Simulation summary

A (100)-oriented surface of ST12 Ge (hydrogen-terminated film, 5.9 Å thick) was studied in rMS-RPBEl, where its ionization energy equals 5.11 eV. Within GGA-PBEsol, a (010)-oriented surface of Bi₂FeHfO₆ [P2₁/c, #14] (12.0 Å thick film) is found to have an ionization energy of 4.09 eV. Within BEEF-vdW, a (100)-oriented surface of BeMgO₄Zn₂ [I4̄2m, #121] (11.0 Å thick film) is found to have an ionization energy of 6.45 eV. Within HSE06@PBE, a 2D slab of ordered SnS₀.₅Se₀.₅ [Pmc2₁, #26] (2 monolayers) (remark: doubtful) is found to have an ionization energy of 4.61 eV. Within GGA-PBEsol, a (010)-oriented surface of I₂O₄Pb₃Te [Amm2, #38] (8.6 Å thick film) is found to have an ionization energy of 6.04 eV. Within HISS, a (110)-oriented surface of CdCu₂S₂Se₂Si [Fmm2, #42] (13.9 Å thick film) is found to have an ionization energy of 6.61 eV. A (010)-oriented surface of PbS₂Sn [C2/m, #12] (8.2 Å thick film) was studied in r2SCAN+SOC (remark: doubtful: the cells may differ in a second way, such as a distortion that only some of them made, so their differences needn't come from the stated change), where its ionization energy equals 4.68 eV. Within HSE, a (001)-oriented surface of Ag₂BaHfSe₄ [I222, #23] (8.5 Å thick film) is found to have an ionization energy of 5.92 eV. Within r2SCAN+D3(BJ)-ATM+SOC, a (010)-oriented surface of AsCuFr [C2/m, #12] (6.2 Å thick film) is found to have an ionization energy of 3.08 eV. Within rVV10, a 2D slab of GeI₂La₂ [P3̄m1, #164] (2 monolayers) is found to have an ionization energy of 4.95 eV. Within HISS, a (112̄0)-oriented surface of O₆SbTeTl [P312, #149] (7.9 Å thick film) is found to have an ionization energy of 8.35 eV. The (010) surface of Cd4HgSeTe4 [Cm] (4.5 Å film) was studied in r²SCAN, where its ionization energy equals 5.57 eV. Within r2SCAN+D3(BJ)-ATM, a (001)-oriented surface of AuKS₃ [C2/c, #15] (6.9 Å thick film) is found to have an ionization energy of 4.92 eV. Bi at the Se position in a sheet of ordered SnS₁.₅Se₀.₅ (1-in-6 replacement) was studied in GGA-PBEsol (remark: doubtful), where its ionization energy equals 5.88 eV. A (010)-oriented surface of ordered Si₀.₅Ge₀.₅ [Cm, #8] (hydrogen-terminated film, 5.9 Å thick) was studied in HSE06@PBE, where its ionization energy equals 5.07 eV. Within HSE06+D3(BJ), a 2D slab of BaBi₂F₁₂ [P1̄, #2] (1L) is found to have an ionization energy of 12.29 eV. A (112̄0)-oriented surface of Ga₄NP₂Sb [P3m1, #156] (9.5 Å thick film) was studied in SOGGA, where its ionization energy equals 4.59 eV. Within r2SCAN+D3(BJ), a 2D slab of HfS₆TiZr [Cm, #8] (1L) is found to have an ionization energy of 6.53 eV. Within HSEsol, a (100)-oriented surface of CuKO₂ [Cmcm, #63] (4.5 Å thick film) is found to have an ionization energy of 4.62 eV. Within optB88-vdW, the (001) surface of K2MgH4 [I4/mmm] (13.4 Å film) is found to have an ionization energy of 3.61 eV. Within GGA-PBEsol, a (111)-oriented surface of beta-Mg₂Si (3.7 Å thick film) is found to have an ionization energy of 3.58 eV. The (010) surface of KCN [Cc] (4.4 Å film) was studied in r²SCAN, where its ionization energy equals 6.87 eV. A (112̄0)-oriented surface of ordered AlAs₀.₅Sb₀.₅ [P3m1, #156] (4.2 Å thick film) was studied in HSE, where its ionization energy equals 5.89 eV. Within HSE, the (10-11) surface of Li2SrAg2P2 [R-3m] (3.7 Å film) is found to have an ionization energy of 3.28 eV.